DFT results

Calculations on Cs₄SnBr₆ (#167) with r²SCAN+rVV10 yield a highest phonon frequency of 140 cm-1, a highest longitudinal phonon frequency at gamma of 140 cm-1, a mean phonon frequency of 68 cm-1, a Debye temperature of the mean phonon frequency of 131 K, a widest phonon gap of 0 cm-1 and a zero point energy of 12.7 meV/atom.

With r²SCAN, we obtain for β-YDS (#12) a highest phonon frequency of 1146 cm-1, a highest longitudinal phonon frequency at gamma of 1146 cm-1, a mean phonon frequency of 451 cm-1, a Debye temperature of the mean phonon frequency of 865 K, a widest phonon gap of 162 cm-1 and a zero point energy of 83.9 meV/atom.

Calculations on MnAlO(PO₄) (#14) with r²SCAN+U yield a highest phonon frequency of 1219 cm-1, a highest longitudinal phonon frequency at gamma of 1217 cm-1, a mean phonon frequency of 488 cm-1, a Debye temperature of the mean phonon frequency of 937 K, a widest phonon gap of 110 cm-1 and a zero point energy of 90.8 meV/atom.

With r²SCAN, we obtain for gugiaite (Ca₂BeSi₂O₇) a highest phonon frequency of 1107 cm-1, a highest longitudinal phonon frequency at gamma of 1107 cm-1, a mean phonon frequency of 483 cm-1, a Debye temperature of the mean phonon frequency of 926 K, a widest phonon gap of 71 cm-1 and a zero point energy of 89.7 meV/atom.

Calculations on MgPTe₃ (#12) with r²SCAN+rVV10 yield a highest phonon frequency of 417 cm-1, a mean phonon frequency of 162 cm-1, a Debye temperature of the mean phonon frequency of 310 K, a widest phonon gap of 68 cm-1, a zero point energy of 30.0 meV/atom and an isochoric specific heat at 298 K of 0.265 J/(g K).

With r²SCAN+rVV10, we obtain for CaZn₂Sb₂ (#164) (remark: may be too low, without LO-TO splitting) a highest phonon frequency of 217 cm-1.

Calculations on Rb₄Cu₃Br₁₀ (#139) with r²SCAN+rVV10 (remark: has imaginary modes; may be too low, without LO-TO splitting) yield a highest phonon frequency of 182 cm-1.

With r²SCAN+rVV10, we obtain for Mg2Ga2Te5 (P-3m1) a highest phonon frequency of 272 cm-1, a mean phonon frequency of 133 cm-1, a Debye temperature of the mean phonon frequency of 256 K, a widest phonon gap of 12 cm-1, a zero point energy of 24.8 meV/atom and an isochoric specific heat at 298 K of 0.260 J/(g K).